Computed values

| crystal | symmetry | functional | result |
|---|---|---|---|
| BaMnGa | P4/nmm | DFT (LDA) | gain of a non-collinear order over the lowest collinear one 26.0 meV per magnetic atom; gain of a non-collinear order with the crystal held 26.0 meV per magnetic atom; gain of a non-coplanar order over the lowest flat or collinear one 0.0 meV per magnetic atom; gain of the lowest order found, collinear or not, over the try's own 26.0 meV per magnetic atom; angle between the nearest spins that lie on no one line 81 °; net moment per magnetic atom with spins free to turn 0.00 μB |
| LiMn3O2(BO3) | Ama2 | r2SCAN+U | gain of a non-collinear order over the lowest collinear one 3.8 meV per magnetic atom; gain of a non-collinear order with the crystal held 2.2 meV per magnetic atom; gain of the lowest order found, collinear or not, over the try's own 3.8 meV per magnetic atom; lead of the lowest order, collinear or not, over parallel spins 111 meV per magnetic atom |
| Cu3Co3O8 | C2221 | DFT (r2SCAN) | gain of a non-collinear order over the lowest collinear one 0.0 meV per magnetic atom; gain of a non-collinear order with the crystal held 0.0 meV per magnetic atom; gain of a non-coplanar order over the lowest flat or collinear one 0.0 meV per magnetic atom; gain of the lowest order found, collinear or not, over the try's own 0.0 meV per magnetic atom; net moment per magnetic atom with spins free to turn 0.00 μB; magnetisation with spins free to turn 0.00 T |
| CsAgFeF6 | C2/c | DFT (r2SCAN) | gain of a non-collinear order over the lowest collinear one 0.0 meV per magnetic atom; gain of a non-collinear order with the crystal held 0.0 meV per magnetic atom; gain of a non-coplanar order over the lowest flat or collinear one 0.0 meV per magnetic atom; gain of the lowest order found, collinear or not, over the try's own 0.0 meV per magnetic atom; net moment per magnetic atom with spins free to turn 0.00 μB; magnetisation with spins free to turn 0.00 T |